formula & case & measured & theory & calculated smallest direct gap [eV] \\
\hline
stibnite (Sb$_2$S$_3$) & -1.5% biaxial strain in the (100) plane & unstrained Sb2S3 (Pnma): smallest direct gap = 1.72 eV (single crystal, optical absorption) & rev-vdW-DF2 & 1.177 \\